Computed values

We ran HSE06 on Cs1 Gd3 Na2 S6 (#12) and found that its harmonic average of the effective mass of holes over crystal directions is 0.521 mₑ, its G_Hill is 23.52 GPa, its Young's modulus (Voigt–Reuss–Hill average) is 59.75 GPa, its largest local spin magnetic moment μ_spin is 7.014 μB, its Poisson's ratio (Voigt–Reuss–Hill average) is 0.270 and its longitudinal sound speed in the polycrystalline material is 4.115 km/s.
When Hf1 O4 Pb1 (#47) is calculated with r2SCAN, the Debye temperature from elastic constants is 411.6 K.